- CaCoAs2 [P4/nmm, tetragonal]: DFT-r2SCAN largest sphere-integrated spin magnetic moment 1.02 Bohr magnetons
- Mn2CoIn [Imm2, orthorhombic]: DFT-r2SCAN largest sphere-integrated spin magnetic moment 3.81 Bohr magnetons